Simulation summary

SevenNet-0 (machine-learned potential) gives UTi2 (Fd-3m, #227) an enthalpy of formation of 0.2 eV/atom. r²SCAN predicts that Ruddlesden–Popper Sr3V2O7 has an average volume per atom of 12 A^3/atom. r²SCAN predicts that LaInS2 (R-3m) has an average volume per atom of 29 A^3/atom. PBEsol gives Fe3Ni (P63/mmc) (at 8 GPa) a calculated VBM–CBM gap of 0.0 eV.